First-principles data

HfNbC2 (P-6m2), on the lattice of TaNbC2
functional: DFT (PBEsol)
N(E) within ~0.2 eV of EF: 0.658 states/eV per atom
mean Fermi speed: 3.259 10⁵ m/s

monoclinic Ta2NbCN2 (Cm), Cm-ordered, unlike-pair fraction 44%
functional: PET-OMat-S (machine-learned potential)
V/N: 11.8 Å³ per atom

rock-salt HfN (Fm-3m), (111) biaxial strain, ε∥ = +3.6%, ε⊥ = 0
functional: DFT (PBE)
remark: doubtful
strain energy Es: 52.80 meV per atom

tetragonal CuCl2 (P4/mmm)
functional: PBE+D3
mean Fermi speed: 4.343 10⁵ m/s

orthorhombic V2Mo2Ge3Si5 (Amm2)
functional: DFT (r2SCAN)
V/N: 13.7 Å³ per atom

Rh, under 12 GPa
functional: DFT (PBEsol)
N(E) within ~0.2 eV of EF: 1.182 states/eV per atom
mean Fermi speed: 6.570 10⁵ m/s
Tm: 2626 K
expt.: Rh (cubic, Fm-3m) at ambient pressure: melting point 2236 K

CuAu-ordered AlInAs2 (P-4m2), +1.6% uniaxial strain along [110], other dimensions held
functional: GLLB-SC
mh* (harmonic average over directions): 0.161 m_0

tetragonal PbGe (I-4m2)
functional: DFT (PBE)
N(E) within ~0.2 eV of EF: 0.483 states/eV per atom
mean Fermi speed: 12.24 10⁵ m/s